[revPBE] In2Sc4AlN7 (Imm2, orthorhombic): conduction-band effective mass = 0.34 m0
[PBEsol] GeSn2Si3N8 (Pm, monoclinic): conduction-band effective mass = 0.33 m0